First-principles data

- Ti2Co2Ir2ZnAl [#115]: r2SCAN meta-GGA density of states at the Fermi level with spin-orbit coupling 0.31 per eV per atom, SOC-corrected cohesive energy 5.27 eV per atom
- CoTa3S6 [#182]: r2SCAN meta-GGA volume 17.4 Å³/atom
- tetragonal Ag2CdI4 [#121]: r2SCAN+rVV10 Ag 4d orbital occupancy per atom 9.9, occupied Ag 4d band center relative to the valence band maximum -2.82 eV, Cd 4d orbital occupancy per atom 10, occupied Cd 4d band center relative to the valence band maximum -8.29 eV, I 5p orbital occupancy per atom 5.5, occupied I 5p band center relative to the valence band maximum -2.17 eV
- Rb2CuP [#63]: r2SCAN+rVV10 electron effective mass along c 0.30 m_e, me* along b 0.57 m_e, electron effective mass me* along the a direction 0.61 m_e
- Sc2ZrFe9 [R-3m]: r2SCAN meta-GGA avg. Bader charge (Sc) 1.44 e, avg. Bader charge (Zr) 1.57 e, avg. Bader charge (Fe) -0.50 e
- Sc2BC2 [#139]: r2SCAN meta-GGA absorptive part of the interband relative permittivity at 0.5 eV 10, absorptive part of the interband relative permittivity at 0.75 eV 7.7, absorptive part of the interband relative permittivity at 1 eV 8.7, absorptive part of the interband relative permittivity at 1.25 eV 11, absorptive part of the interband relative permittivity at 1.5 eV 9.8, absorptive part of the interband relative permittivity at 2 eV 8.9
- Ti2Pd2InSb [#122]: r2SCAN meta-GGA average volume of titanium atoms by Bader partitioning 11.8 Å3, average volume of palladium atoms by Bader partitioning 23.0 Å3, average volume of indium atoms by Bader partitioning 22.3 Å3, average volume of antimony atoms by Bader partitioning 25.6 Å3
- TcAuAl2 [#123]: r2SCAN meta-GGA calculated band gap Eg 0.00 eV
- Mg2B [#166]: r2SCAN meta-GGA absorptive part of the interband relative permittivity at 0.5 eV 141, absorptive part of the interband relative permittivity at 0.75 eV 65, absorptive part of the interband relative permittivity at 1 eV 33, absorptive part of the interband relative permittivity at 1.25 eV 25, absorptive part of the interband relative permittivity at 1.5 eV 19, absorptive part of the interband relative permittivity at 2 eV 20
- Hf6CoBi2 [#189]: r2SCAN meta-GGA Hf 5d orbital occupancy per atom 3.1, DOS-weighted average of E − EF over occupied Hf 5d states -1.91 eV, Co 3d orbital occupancy per atom 7.8, DOS-weighted average of E − EF over occupied Co 3d states -2.04 eV, Bi 6s orbital occupancy per atom 1.5, DOS-weighted average of E − EF over occupied Bi 6s states -12.09 eV
- Mg5Pt6Au [#71]: r2SCAN meta-GGA Re εr at 633 nm wavelength -6.0, dielectric loss factor ε″ at 633 nm wavelength 18
- CuScSnTeSe2 [#63]: r2SCAN meta-GGA density of states at the Fermi level with spin-orbit coupling 0.009 per eV per atom
- KNaCuBr3 [P21/m]: r2SCAN+rVV10 nearest-neighbour bond length d(Cu–Br) 2.45 angstrom, nearest-neighbour bond length d(Na–Br) 2.87 angstrom, nearest-neighbour bond length d(K–Br) 3.18 angstrom
- Sr2Cu15Zn2 [#166]: r2SCAN meta-GGA volume 14.3 Å³/atom
- Mg3AgAu2 [#164]: r2SCAN meta-GGA lightness in the CIE L*a*b* color space 94, CIE a* -1, b* value -1, CIELAB chroma 1
- Bi2Mo2O7(TeO3)2 [#2]: r2SCAN meta-GGA ΔEf -1.61 eV per atom
- AgCu3Cl4 [#121]: r2SCAN meta-GGA E_hull 56 meV per atom, cohesive energy Ec 3.03 eV per atom, calculated density 4.38 g cm⁻³
- RhPd6Pt [#123]: r2SCAN meta-GGA absorptive part of the interband relative permittivity at 0.5 eV 133, absorptive part of the interband relative permittivity at 0.75 eV 63, absorptive part of the interband relative permittivity at 1 eV 45, absorptive part of the interband relative permittivity at 1.25 eV 38, absorptive part of the interband relative permittivity at 1.5 eV 31, absorptive part of the interband relative permittivity at 2 eV 21
- Ca5Rh12Ga7 [#166]: r2SCAN meta-GGA width of the photon-energy range with hyperbolic dispersion 0.00 eV, ⟨ε2^inter⟩ (800–2500 nm) 46
- FeZr4Se8 [C2/m]: r2SCAN meta-GGA ΔEf -1.41 eV per atom
- L11 PtCu [R-3m]: r2SCAN meta-GGA nearest-neighbour bond length d(Pt–Cu) 2.64 angstrom
- Cs4SnO4 [P21/c]: r2SCAN+rVV10 average volume of cesium atoms by Bader partitioning 34.5 Å3, average volume of tin atoms by Bader partitioning 14.1 Å3, average volume of oxygen atoms by Bader partitioning 18.7 Å3
- Sr3BiV3O12 [C2/m]: r2SCAN meta-GGA principal component of the electric field gradient at the bismuth site -16.9 ×10²¹ V/m², Bi-site field-gradient asymmetry parameter 0.65, absolute value of the nuclear quadrupole coupling constant of bismuth 172 MHz, highest Bi NQR frequency 27.7 MHz
- Y2Pd3AuSi4 [#115]: r2SCAN meta-GGA plasma energy 5.22 eV, RMS Fermi velocity 7.58 ×10⁵ m/s, ρ0λ product 13.8 ×10⁻¹⁶ Ω m², lowest plasma frequency ωp 4.24 eV, maximum Drude plasma frequency 5.65 eV, figure of merit ρλ along the optimal transport axis 11.8 ×10⁻¹⁶ Ω m²